Simulation summary

r²SCAN gives an isolated 1.11 nm thick (111) slab of cubic Ir (space group #225) (5 atomic layers) (remark: this method missed its lab check on elements' work functions) a WF of 5.57 eV.